*CHCHCHCHC + *O → *CCHCHCHC + *OH on Ru(0001) by harmonic transition-state theory on RPBE//rev-vdW-DF2 -> log10(kf/s⁻¹) at 200 °C, per site at unit coverages -0.3, log10(kf/s⁻¹) at 300 °C, per site at unit coverages 2.1, log10(kf/s⁻¹) at 400 °C, per site at unit coverages 3.8, log10 kb (s⁻¹ per site, unit coverages) at 300 °C 3.9
dissociation of adsorbed Mo(OH)Cl3 into adsorbed MoOCl3 and H on Mo(110) by harmonic transition-state theory on rev-vdW-DF2 (remark: this method missed its lab check on barriers) -> log10(kf/s⁻¹) at 200 °C 5.5, log10(kf/s⁻¹) at 300 °C 6.8, log10(kf/s⁻¹) at 400 °C 7.7, log10 kb (s⁻¹ per site, unit coverages) at 300 °C -1.3
reaction Rh(EtCp)(cod)* + O* → Rh(cyclo[CH2CH2CHCHCH2CHCHCH])(EtCp)* + OH* on Rh(111), cod: 1,5-cyclooctadiene by harmonic transition-state theory on r2SCAN+rVV10//rev-vdW-DF2 (remark: the same calculation in rev-vdW-DF2 missed its lab check on barriers; the slab's lower magnetic state isn't used) -> log10(kf/s⁻¹) at 200 °C, per site at unit coverages 0.5, log10(kf/s⁻¹) at 300 °C, per site at unit coverages 2.6, log10(kf/s⁻¹) at 400 °C, per site at unit coverages 4.1, log10 kb (s⁻¹ per site, unit coverages) at 300 °C -13.6
the reaction acac* + HI* → Hacac* + I* on Ir(111), Hacac: acetylacetone (enol), acac: acetylacetonate by harmonic transition-state theory on optB88-vdW//rev-vdW-DF2 (remark: the same calculation in rev-vdW-DF2 missed its lab check on barriers; the path may rise further; only an estimate, as no saddle converged) -> log10(kf/s⁻¹) at 200 °C, per site at unit coverages 6.3, log10(kf/s⁻¹) at 300 °C, per site at unit coverages 7.5, log10(kf/s⁻¹) at 400 °C, per site at unit coverages 8.2, log10 kb (s⁻¹ per site, unit coverages) at 300 °C -4.3
reaction Mo((CH3)3CN)2(N(CH3)2)2* → Mo((CH3)3CN)2(N(CH3)2)* + N(CH3)2* on Si-terminated hexagonal MoSi2(10-11) by harmonic transition-state theory on RPBE//rev-vdW-DF2 (remark: the reactant is unbound in this method, so this means little) -> log10(kf/s⁻¹) at 200 °C 13.0, log10(kf/s⁻¹) at 300 °C 13.1, log10(kf/s⁻¹) at 400 °C 13.1